[r2SCAN] Li2Mn2GaTe5(011) surface (P1, no. 1): surface energy = 0.3 J/m²